r2SCAN predicts that the Ba$_{2}$PdGe$_{3}$(012) surface [Fmmm] has a surface energy of 0.65 J/m^2.
PET-MAD, on structures that it relaxed and DFT didn't gives the Mo$_{6}$Fe$_{3}$NiN$_{2}$(110) surface [P2$_{1}$] (remark: on the FeNi side of (110), with the saddle 0.52 eV below the gas) a dissociative adsorption barrier of gas-phase NH$_{3}$ (MLIP, on MLIP-relaxed structures) of 0.00 eV.
r2SCAN gives hexagonal magnesium diboride an elongation of the equilibrium crystal habit of 1, a flatness of the Wulff construction of 1.15, a percentage area of the main crystallographic form in the equilibrium habit of 46 %, an area-averaged γ of the equilibrium crystal shape (ECS) of 1.967 J/m^2, an E$_{f}$ of a 5 nm nanoparticle of -0.035 eV atom⁻¹ and a degree of sphericity of the equilibrium crystal habit of 0.96.
r2SCAN predicts that ScWB$_{4}$ [Pbam] has a shear elastic modulus of 193 GPa and a Young modulus of 457 GPa.
r2SCAN+rVV10 gives YMg$_{4}$Rh [Pmma] a V/N of 21.8 Å3/atom.
r2SCAN gives ScMnOs [Cmcm] a max. atomic moment of 3.27 Bohr magnetons, a saturation magnetic polarisation J$_{s}$ of 0.04 T, a magnitude of the spin polarisation of the Fermi-level density of states of 12 % and a FM stabilisation energy against the most favourable competing order of -156 meV per magnetic atom.
r2SCAN gives a dilute Ti impurity in VB$_{3}$ [C2/m] a solution enthalpy ΔH$_{sol}$ of titanium of -2.27 eV, a heat of solution of titanium at its solubility limit of 1.08 eV and a change in supercell volume due to one Ti atom of 2.7 Å3.
r2SCAN predicts that the Gd$_{7}$YGa$_{8}$O$_{24}$(12$\bar{1}$) surface [Cm] has a surface energy of 1.40 J/m^2.
r2SCAN gives a neutral N vacancy in BaHfN2 [P4/nmm] (N-rich) a defect formation energy of 3.60 eV.
HSE06 predicts that Ag$_{2}$ZnSnTe$_{4}$ [I$\bar{4}$] has a ΔH$_{f}$ of -0.34 eV atom⁻¹.
the study of adsorption in HSE06 (starting from r2SCAN's structures) predicts that the Ca$_{2}$Pt$_{8}$Si(0001) surface [P$\bar{6}$m2] has a H adsorption energy (HSE06) of -0.643 eV.
r2SCAN+rVV10 predicts that CoSbSe [P2/m] has a bulk modulus B of 106 GPa.